Lu replacing Hf in monoclinic hafnium(IV) oxide (charge +1, spin 1, about C1 symmetry, nucleus: Lu with 7 O at 2.15 to 2.35 Å, part of the defect, 2.35 Å from the atom with the most spin) was studied in HSE06 hybrid DFT (remark: a lower, rearranged state exists; the isotropic part lacks core polarization), where its principal hyperfine value of Lu-175, smallest in magnitude equals -14.9 MHz, its principal ¹⁷⁵Lu hyperfine value (middle in size) equals -21.0 MHz and its principal ¹⁷⁵Lu hyperfine value (largest in size) equals -22.9 MHz.